H-covered silicon (001) surface with 2×1 periodicity, apart from the reaction site, containing one subsurface Sb atom just under the reaction site, reaction B2H6(g) → BH3* + BH3(g) (dissociative adsorption) at the two atoms of one dimer (bare Si and bare Si), 2.36 nm² simulation cell | rev-vdW-DF2//r²SCAN+rVV10 (remark: not checked against measurements) | adsorption energy before reaction (negative if bound): -0.25 eV | reaction energy (from the separated reactants to the separated products): 0.90 eV
NH2 adsorbed on Ge(100)-(2×1), with one Cl on each dimer atom, coverage 0.78 per nm², intact | ωB97M-V//r²SCAN+rVV10 (remark: not checked against measurements; at best metastable, as a reacted form is lower in r2SCAN+rVV10; a bond of the surface opens) | adsorption energy (negative if bound): -1.76 eV
w-GaN:Sb with Sb at 4.17% of cation sites, relaxed lattice parameters and positions (zero stress), one Ga46Sb2N48 SQS, no configurational averaging | GGA-PBEsol (remark: not checked against measurements; functionals disagree widely) | electromechanical coupling kt²: 0.0 %
an extra In atom in silicon-rich hydrogenated amorphous silicon nitride (SiN:H) with 13% H, charge +1, Fermi level at mid-gap, mean over cells' lowest sites | PBEsol on r²SCAN geometries (remark: not checked against measurements; the glass is a bond-switching model) | solution energy (against bulk In): 1.14 eV | solution energy (against a free In atom): -1.59 eV
gas-phase reaction GaH2(NEt2) → GaH2(NHEt) + C2H4 | ωB97M-V (remark: not checked against measurements) | activation enthalpy at 298 K (one step): 295.7 kJ/mol | Gibbs energy of activation at 298 K and 1 bar (one step): 293 kJ/mol | Gibbs energy of activation at 500 K and 1 bar (one step): 291 kJ/mol | Gibbs energy of activation at 700 K and 1 bar (one step): 289 kJ/mol | activation entropy at 298 K and 1 bar (one step): 9 J/(mol K)
AlCpCl2 adsorbed on Al/Ni-terminated NiAl(110) | r²SCAN+rVV10//rev-vdW-DF2 (remark: the same calculation in rev-vdW-DF2 missed its lab check on binding energies) | harmonic free energy of adsorption at 10 Pa (200 °C): -0.39 eV | harmonic free energy of adsorption at 10 Pa (300 °C): -0.12 eV | harmonic free energy of adsorption at 10 Pa (400 °C): 0.14 eV
gaseous Ta(CH2Ph)Cl4⁺, doublet, cation of: (benzyl)tetrachlorotantalum | ωB97X-D3(BJ) | Ta-C distance (center to ligand): 2.563 Å | shortest Ta-Cl distance (center to ligand): 2.231 Å | longest Ta-Cl distance (center to ligand): 2.273 Å | smallest C-Ta-Cl angle: 78 degrees | largest C-Ta-Cl angle: 143 degrees | smallest Cl-Ta-Cl angle: 92 degrees
clean (010)-oriented NiSi surface (Pnma convention, b shorter than a and c), F atom (bonded to C; one of 2 alike) of intact adsorbed CF2, θ = 0.89 nm⁻² | PBEsol ΔSCF on r²SCAN+rVV10 geometries (remark: not checked against measurements; the thin slab distorts; the surface is metastable, as it has a lower form; at best metastable, as a reacted form is lower; a bond of the surface opens) | core-level F 1s binding-energy shift (relative to F bonded to C in gaseous CF2, after adding the adsorbate-free surface's work function): -4.77 eV
B2 RuAl [Pm-3m], vacancy of Ru | GGA-PBEsol (remark: not checked against measurements) | relaxation volume: -1.9 Å³ | slope of the formation energy with tensile biaxial strain in the (001) plane: 27 meV/% | slope of the formation energy with tensile strain under uniaxial stress along [100]: 9 meV/%
cubic boron nitride (BN) [F-43m, #216], interstitial P, Δμ_i = 0 for all elements, relative to the elemental phases | rev-vdW-DF2 with HSE06 band edges (remark: a lower state may be missing; the guest may have taken a host atom's site; not checked against measurements) | formation energy with Fermi level in mid gap: 14.60 eV | most stable charge with Fermi level in mid gap: 1 e
an O vacancy near the interface of SiO2 on Si(001) (model 2), 0.8 Å into the Si from interface 1, at a site bonded to 2 Si | r²SCAN (remark: one site in one model; shallow levels aren't counted) | stable charge across the gap of Si: 0.00 e
amorphous Al2O3 film on amorphous InGaZnO4, O atom (bonded to 1 Ga at 1.85 Å and 2 Zn at 1.90 to 1.95 Å; 4.6 Å from the defect's centre; 1.7 Å into the amorphous InGaZnO4 from the interface) at an O vacancy with added N (charge -1; 2.5 Å into the amorphous InGaZnO4 from the interface) in a stack | r²SCAN ΔSCF on HSE06 geometries (remark: atoms' shifts narrowly missed their lab check; one small model of the interface; includes a wider rearrangement of the stack) | core-level O 1s binding-energy shift (relative to the same atom without the defect): -0.32 eV
electron attachment to an isolated Ta(NH2)2 molecule with dissociation into neutral Ta(NH2) and the NH2⁻ anion | PBE0-D3(BJ)//ωB97X-D3(BJ) (remark: not checked against measurements) | thermochemical threshold energy at 0 K: 3.78 eV
isolated neutral Rh–Bi atom pair, lowest potential curve found, separated-atom asymptote set to zero | scalar-relativistic r²SCAN (remark: not checked against measurements; lacks spin-orbit coupling, which matters here) | interaction energy (2 Å apart): 0.742 eV | interaction energy (2.2 Å apart): -1.326 eV | interaction energy (2.4 Å apart): -1.933 eV
Re2Al [I4/mmm], interstitial Re | r²SCAN + transition-state theory with r²SCAN vibrations (remark: this method missed its lab check on diffusion in compounds; a lower path may exist) | log10 of the defect's own diffusion coefficient in cm²/s at 300 °C (in the basal plane): -9.7
Cu in place of one Ru atom 2.2 Å below the Ru/Si-terminated CsCl-type RuSi(110) surface | r²SCAN+rVV10 on rescaled rev-vdW-DF2 geometries (remark: the same calculation in rev-vdW-DF2 missed its lab check on pure metals) | substitution energy (Cu taken from solid Cu, Ru returned to solid Ru): 1.89 eV | segregation energy (from the like site 4.2 Å deep, negative if this site is favored): -0.60 eV